Simulation summary

compound; symmetry; theory; result
boron carbide (B4C); #8; the study of doping limits (r²SCAN, against HSE06's band edges); "n-type pinning energy below the CBM 2.33 eV; EF − EV at the p-type doping limit -0.58 eV; lesser of the p-type doping limit above EV and the n-type doping limit below EC -0.58 eV"
Cu2Ga3Al3TeS9; P1; the study of doping limits (r²SCAN, against HSE06's band edges); "n-type pinning energy below the CBM 1.16 eV; EF − EV at the p-type doping limit 0.89 eV; lesser of the p-type doping limit above EV and the n-type doping limit below EC 0.89 eV"
BaSrGeSi3; Pnma; the study of doping limits (r²SCAN, against HSE06's band edges); n-type pinning energy below the CBM -0.47 eV
bismuth disulfide (BiS2); #12; the study of doping limits (r²SCAN+rVV10, against HSE06's band edges); n-type pinning energy below the CBM 0.52 eV
ruthenium sesquisilicide (Ru2Si3); #60; the study of doping limits (r²SCAN, against HSE06's band edges); "n-type pinning energy below the CBM 0.04 eV; EF − EV at the p-type doping limit 0.11 eV"
MgAuScO3; R-3m; the study of doping limits (r²SCAN, against HSE06's band edges); "n-type pinning energy below the CBM 2.88 eV; EF − EV at the p-type doping limit -0.75 eV"
LaAsP4; P21/m; the study of doping limits (r²SCAN, against HSE06's band edges); "n-type pinning energy below the CBM -1.04 eV; EF − EV at the p-type doping limit -0.40 eV"
Ga4SnS7; Pc; the study of doping limits (r²SCAN, against HSE06's band edges); "n-type pinning energy below the CBM 0.81 eV; EF − EV at the p-type doping limit 0.56 eV; higher of the two doping limits, each measured into the gap from its band edge 0.81 eV"
HfSn2O6; #47; the study of doping limits (r²SCAN, against HSE06's band edges); n-type pinning energy below the CBM -1.48 eV
MoTeSe; Pnnm; the study of doping limits (r²SCAN+rVV10, against HSE06's band edges); n-type pinning energy below the CBM -0.96 eV
SbAs3Te6; P21/m; the study of doping limits (r²SCAN+rVV10, against HSE06's band edges); "n-type pinning energy below the CBM 0.25 eV; EF − EV at the p-type doping limit -0.06 eV"
lithium orthoniobate (Li3NbO4); #217; the study of doping limits (r²SCAN, against HSE06's band edges); "n-type pinning energy below the CBM 0.16 eV; EF − EV at the p-type doping limit 1.36 eV"
AgInSeS; #24; the study of doping limits (r²SCAN+rVV10, against HSE06's band edges); "n-type pinning energy below the CBM -0.11 eV; EF − EV at the p-type doping limit 0.12 eV"
InAlAs2; #29; the study of doping limits (r²SCAN, against HSE06's band edges); "n-type pinning energy below the CBM -0.47 eV; EF − EV at the p-type doping limit -0.37 eV"
LiY8Cu3P4O8; #164; the study of doping limits (r²SCAN, against HSE06's band edges); "n-type pinning energy below the CBM 1.45 eV; EF − EV at the p-type doping limit -1.03 eV"
pyrochlore samarium zirconate; -; the study of doping limits (r²SCAN, against HSE06's band edges); "n-type pinning energy below the CBM 0.71 eV; EF − EV at the p-type doping limit 1.30 eV"
Ga4SbAsP2; #7; the study of doping limits (r²SCAN+rVV10, against HSE06's band edges); "n-type pinning energy below the CBM -0.08 eV; EF − EV at the p-type doping limit -0.91 eV"
Tl2Sn2S5; #15; the study of doping limits (r²SCAN+rVV10, against HSE06's band edges); "n-type pinning energy below the CBM 0.20 eV; EF − EV at the p-type doping limit 0.31 eV; higher of the two doping limits, each measured into the gap from its band edge 0.31 eV"
PtSbAs; #61; the study of doping limits (r²SCAN+rVV10, against HSE06's band edges); "n-type pinning energy below the CBM -1.00 eV; EF − EV at the p-type doping limit -1.22 eV"
Sr4Cu(PO4)3; #122; the study of doping limits (r²SCAN, against HSE06's band edges); n-type pinning energy below the CBM 3.88 eV
ZnInGeAs3; #8; the study of doping limits (r²SCAN+rVV10, against HSE06's band edges); "n-type pinning energy below the CBM -0.25 eV; EF − EV at the p-type doping limit -0.25 eV; lesser of the p-type doping limit above EV and the n-type doping limit below EC -0.25 eV"
Si2BAs; #122; the study of doping limits (r²SCAN, against HSE06's band edges); "n-type pinning energy below the CBM -0.43 eV; EF − EV at the p-type doping limit 0.01 eV; lesser of the p-type doping limit above EV and the n-type doping limit below EC -0.43 eV"